DFT results

TaFr2OCl5 in I4mm; r2SCAN+D3(BJ)-ATM; computed minimum direct band gap 3.298 eV
Al3Mo5 in I4/mcm; EAM (force field) (remark: without LO-TO splitting); maximum zone-center phonon frequency (no LO-TO splitting) 398 cm-1
ordered Sc0.2In0.4Al0.2Ga0.2N in Cm; optB86b-vdW; conduction-band effective mass 0.23 m_e
ordered GaTe0.5S0.5, sheet; DFT-PBEsol (remark: doubtful); VBM depth below vacuum 4.75 eV